First-principles data

When GaSnCu6 in Pmm2 is calculated with DFT-PBEsol, the unit-cell edge length a is 4.240 angstrom, the b-axis length is 5.339 angstrom, the length of lattice vector c is 4.577 angstrom, the theoretical density is 9.129 g/cc and the average nearest-neighbor distance ⟨d_NN⟩ is 2.566 angstrom.

When ordered SnS0.4Se0.4Te0.2 in Imm2 (under biaxial strain of +1.5% in the (010) plane) is calculated with DFT-PBEsol, the unit-cell edge length a is 4.253 angstrom, the b-axis length is 5.951 angstrom, the length of lattice vector c is 21.31 angstrom, the theoretical density is 5.810 g/cc, the average nearest-neighbor distance ⟨d_NN⟩ is 2.883 angstrom and the minimum first-shell distance around Sn is 2.810 angstrom.

When WMoO4 in P-6m2 (-1% biaxial strain in the (0001) plane) is calculated with PBE+D3(BJ), the unit-cell edge length a is 2.795 angstrom, the length of lattice vector c is 10.03 angstrom, the theoretical density is 8.411 g/cc, the average nearest-neighbor distance ⟨d_NN⟩ is 2.035 angstrom, the minimum first-shell distance around Mo is 2.029 angstrom and the longest Mo–X distance (X = first-shell neighbor) is 2.029 angstrom.

When Hf3Nb5N8 in Pmm2 is calculated with DFT-PBEsol, the unit-cell edge length a is 3.016 angstrom, the b-axis length is 10.94 angstrom, the length of lattice vector c is 5.231 angstrom, the theoretical density is 10.70 g/cc and the average nearest-neighbor distance ⟨d_NN⟩ is 2.199 angstrom.

We ran DFT-PBEsol on W3Nb in Cmmm and found that its unit-cell edge length a is 3.176 angstrom, its b-axis length is 4.491 angstrom, its length of lattice vector c is 9.020 angstrom, its theoretical density is 16.64 g/cc and its average nearest-neighbor distance ⟨d_NN⟩ is 2.727 angstrom.

We ran DFT-PBEsol on BiPb in P-6m2 and found that its unit-cell edge length a is 3.411 angstrom, its length of lattice vector c is 5.956 angstrom, its theoretical density is 11.52 g/cc and its average nearest-neighbor distance ⟨d_NN⟩ is 3.411 angstrom.

We ran r2SCAN+D3(BJ) on SnTi2TaSe8 in P2/m (pressure: 1 GPa) and found that its unit-cell edge length a is 6.422 angstrom, its b-axis length is 3.580 angstrom, its length of lattice vector c is 11.92 angstrom, its theoretical density is 6.224 g/cc, its average nearest-neighbor distance ⟨d_NN⟩ is 2.577 angstrom and its minimum first-shell distance around Ta is 2.567 angstrom.

When WSSe in P-6m2 (under biaxial strain of +1% in the (0001) plane) is calculated with PBE+D3(BJ), the unit-cell edge length a is 3.245 angstrom, the length of lattice vector c is 12.41 angstrom, the theoretical density is 8.656 g/cc, the average nearest-neighbor distance ⟨d_NN⟩ is 2.478 angstrom, the minimum first-shell distance around Se is 2.528 angstrom and the longest Se–X distance (X = first-shell neighbor) is 2.528 angstrom.

When AgNb2LiO6 in R32 (under uniaxial strain of -1% in the [0001] direction) is calculated with DFT-PBEsol, the unit-cell edge length a is 5.353 angstrom, the length of lattice vector c is 13.65 angstrom, the theoretical density is 5.833 g/cc, the average nearest-neighbor distance ⟨d_NN⟩ is 2.022 angstrom, the minimum first-shell distance around Nb is 1.979 angstrom and the longest Nb–X distance (X = first-shell neighbor) is 1.993 angstrom.

We ran DFT-PBEsol on Cd2Zn6S7Se in P3m1 (-0.8% biaxial strain in the (0001) plane) and found that its unit-cell edge length a is 3.848 angstrom, its length of lattice vector c is 25.77 angstrom, its theoretical density is 4.626 g/cc, its average nearest-neighbor distance ⟨d_NN⟩ is 2.348 angstrom, its minimum first-shell distance around S is 2.305 angstrom and its longest S–X distance (X = first-shell neighbor) is 2.489 angstrom.

When AlB3N4 in Pmm2 is calculated with PBE+D3(BJ), the unit-cell edge length a is 2.641 angstrom, the b-axis length is 6.367 angstrom, the length of lattice vector c is 4.708 angstrom, the theoretical density is 2.422 g/cc and the average nearest-neighbor distance ⟨d_NN⟩ is 1.500 angstrom.

We ran DFT-PBEsol on ordered Mg0.25Cd0.25Zn0.5O in Amm2 (under uniaxial strain of +1.6% in the [010] direction) and found that its unit-cell edge length a is 3.296 angstrom, its b-axis length is 7.980 angstrom, its length of lattice vector c is 8.243 angstrom, its theoretical density is 5.077 g/cc, its average nearest-neighbor distance ⟨d_NN⟩ is 1.991 angstrom and its minimum first-shell distance around Cd is 2.124 angstrom.

When SrLi4Se2I2 in P4/mmm is calculated with DFT-PBEsol, the unit-cell edge length a is 4.682 angstrom, the length of lattice vector c is 11.25 angstrom, the theoretical density is 3.548 g/cc, the average nearest-neighbor distance ⟨d_NN⟩ is 2.677 angstrom, the minimum first-shell distance around Se is 2.471 angstrom and the longest Se–X distance (X = first-shell neighbor) is 2.471 angstrom.

When ordered ZnS0.5Se0.5 in P-4m2 (under biaxial strain of +1% in the (001) plane) is calculated with DFT-PBE, the unit-cell edge length a is 3.994 angstrom, the length of lattice vector c is 5.524 angstrom, the theoretical density is 4.557 g/cc, the average nearest-neighbor distance ⟨d_NN⟩ is 2.408 angstrom, the minimum first-shell distance around S is 2.387 angstrom and the longest S–X distance (X = first-shell neighbor) is 2.387 angstrom.

We ran DFT-PBEsol on Si2CGe in P3m1 (+0.5% biaxial strain in the (0001) plane) and found that its unit-cell edge length a is 3.395 angstrom, its length of lattice vector c is 18.00 angstrom, its theoretical density is 3.906 g/cc, its average nearest-neighbor distance ⟨d_NN⟩ is 2.054 angstrom, its minimum first-shell distance around C is 1.892 angstrom and its longest C–X distance (X = first-shell neighbor) is 2.033 angstrom.

We ran DFT-PBE on CrVH in Cm (under biaxial strain of +1.5% in the (001) plane) and found that its unit-cell edge length a is 4.399 angstrom, its b-axis length is 2.922 angstrom, its length of lattice vector c is 4.313 angstrom, its theoretical density is 6.277 g/cc, its average nearest-neighbor distance ⟨d_NN⟩ is 1.775 angstrom and its minimum first-shell distance around Cr is 1.749 angstrom.